First-principles data

When gas-phase negative ion formation via e⁻ + CoHF2 → CoHF + F⁻ is calculated with CCSD(T)//ωB97X-D3(BJ) (remark: not checked against measurements; spin-contaminated), the minimum energy thermochemically required for the reaction at 0 K is 0.44 eV.

We ran CCSD(T)//ωB97X-D3(BJ) on the gas-phase ion-pair formation e⁻ + ZnMe(NCO) → ZnMe⁺ + NCO⁻ + e⁻ (remark: not checked against measurements) and found that its minimum energy thermochemically required for the reaction at 0 K is 8.43 eV.

When the gas-phase ion-pair formation e⁻ + hmds → (CH3)2SiNSi(CH3)3⁺ + CH3⁻ + e⁻ (parent molecule: bis(trimethylsilyl)aminyl radical) is calculated with CCSD(T)//ωB97X-D3(BJ) (remark: not checked against measurements), the minimum energy thermochemically required for the reaction at 0 K is 9.39 eV.

We ran PBE0-D3(BJ)//ωB97X-D3(BJ) on the gas-phase dissociative electron attachment e⁻ + GaMe2(O2CH) → GaMe2⁻ + O2CH (remark: not checked against measurements) and found that its minimum energy thermochemically required for the reaction at 0 K is 3.99 eV.

When the electron-induced dipolar dissociation of gaseous ZrF2(NH2) into F⁻ and ZrF(NH2)⁺ is calculated with CCSD(T)//ωB97X-D3(BJ) (remark: not checked against measurements), the minimum energy thermochemically required for the reaction at 0 K is 10.23 eV.

We ran PBE0-D3(BJ)//ωB97X-D3(BJ) on the ionizing electron–Al(SiH3)3 collision producing Al(SiH3)2 + SiH3⁺ + 2e in the gas phase (remark: not checked against measurements) and found that its minimum energy thermochemically required for the reaction at 0 K is 11.00 eV.

We ran B2GP-PLYP-D3(BJ)//ωB97X-D3(BJ) on the gas-phase dissociative electron attachment e⁻ + B(OiPr)2 → B(OiPr) + OiPr⁻ (remark: not checked against measurements) and found that its minimum energy thermochemically required for the reaction at 0 K is 1.99 eV.

When the gas-phase dissociative ionization e⁻ + TaCl2(OMe) → TaCl(OMe)⁺ + Cl + 2 e⁻ is calculated with ωB97M-V//ωB97X-D3(BJ) (remark: not checked against measurements; spin-contaminated), the minimum energy thermochemically required for the reaction at 0 K is 12.01 eV.

We ran B2GP-PLYP-D3(BJ)//ωB97X-D3(BJ) on the gas-phase dissociative ionization e⁻ + TeH(OSiMe3) → TeH⁺ + OSiMe3 + 2 e⁻ (remark: not checked against measurements) and found that its minimum energy thermochemically required for the reaction at 0 K is 11.69 eV.

We ran CCSD(T)//ωB97X-D3(BJ) on dissociative electron capture by gaseous SiClBr2 to give SiClBr⁻ and atomic bromine (remark: not checked against measurements) and found that its minimum energy thermochemically required for the reaction at 0 K is 0.77 eV.

When the gas-phase dissociative ionization e⁻ + BBr3(SMe2) → BBr3⁺ + Me2S + 2 e⁻ is calculated with ωB97M-V//ωB97X-D3(BJ) (remark: not checked against measurements), the minimum energy thermochemically required for the reaction at 0 K is 11.19 eV.

We ran PBE0-D3(BJ)//ωB97X-D3(BJ) on the gas-phase dissociative ionization e⁻ + ZrCl3(NMe2) → ZrCl2(NMe2) + Cl⁺ + 2 e⁻ (remark: not checked against measurements) and found that its minimum energy thermochemically required for the reaction at 0 K is 17.93 eV.

When the gas-phase dissociative ionization e⁻ + AlH2(SMe) → AlH(SMe) + H⁺ + 2 e⁻ is calculated with B2GP-PLYP-D3(BJ)//ωB97X-D3(BJ) (remark: not checked against measurements), the minimum energy thermochemically required for the reaction at 0 K is 17.05 eV.

When the electron-induced dipolar dissociation of gaseous Ir(CO)(NO) into Ir(CO)⁺ and NO⁻ is calculated with B2GP-PLYP-D3(BJ)//ωB97X-D3(BJ) (remark: not checked against measurements), the minimum energy thermochemically required for the reaction at 0 K is 11.71 eV.

We ran ωB97M-V//ωB97X-D3(BJ) on the gas-phase ion-pair formation e⁻ + CoCl2(NHMe2) → CoCl2⁻ + HNMe2⁺ + e⁻ (remark: not checked against measurements) and found that its minimum energy thermochemically required for the reaction at 0 K is 6.95 eV.

When the gas-phase dissociative electron attachment e⁻ + HfCl4(NCMe) → HfCl3(NCMe) + Cl⁻ (NCMe: acetonitrile) is calculated with B2GP-PLYP-D3(BJ)//ωB97X-D3(BJ) (remark: not checked against measurements), the minimum energy thermochemically required for the reaction at 0 K is 1.27 eV.